- Co substituting for Al at the Σ3 (111)[1-10] symmetric tilt grain boundary in CsCl-type NiAl, 3.52 solute atoms per nm²: DFT (r2SCAN) shortest Co-Ni distance 2.33 Å, shortest Co-Al distance 2.80 Å, Bader charge of the Co solute 0.13 e, expansion normal to the boundary, relative to the clean one -0.01 Å, magnetic moment of the Co solute 1.93 μB